{"formula": "Zr2LaKO6", "sg": "No. 38", "xc": "DFT (PBE)", "remark": "doubtful: it includes the strain energy of another functional's geometry", "formation energy per atom [eV atom⁻¹]": -3.3}
{"formula": "cubic NbC", "xc": "DFT (PBEsol)", "DOS within ~0.2 eV of E_F [states/eV per atom]": 0.360, "average band velocity magnitude at E_F [10⁵ m/s]": 8.202, "isotropic shear modulus μ (Hill approximation) [GPa]": 222.4, "E_VRH [GPa]": 542.3, "elastic stiffness coefficient c11 [GPa]": 721.8, "elastic stiffness coefficient c12 [GPa]": 121.9, "observed": "shear modulus = 182 GPa, Young's modulus = 580 GPa, C11 = 620 GPa (rock salt, single crystal), C12 = 200 GPa (rock salt, single crystal)"}
{"formula": "Cd3STe2", "sg": "P3m1", "xc": "DFT (PBEsol)", "remark": "doubtful: the gap is so narrow that the bands may be crossed or inverted", "calculated smallest direct gap [eV]": 0.131}
{"formula": "TiPdAgSi", "sg": "F-43m", "xc": "PET-MAD-S 1.6 (machine-learned potential)", "elastic stiffness coefficient c11 [GPa]": 157.6, "elastic stiffness coefficient c12 [GPa]": 138.0, "elastic stiffness coefficient c44 [GPa]": -0.49}